formula; space group; case; theory; CBM effective mass [m_e]
CsRbSiBrI5; Imm2; +0.8% biaxial strain in the (001) plane; PBE; 0.38
Se₅S; P1; [001] axis strained uniaxially by -1%; LDA; 0.10